DFT results

Compound	Symmetry	System	Method	Atomic volume [Å3/atom]
Ge2 Sb1 Sc1 Te5	No. 156	uniaxially strained by -0.5% along [1-100]	rev-vdW-DF2	29.1
Hg4 S3 Te1	No. 121	+1.2% (001) biaxial strain	Stillinger-Weber (force field)	27.3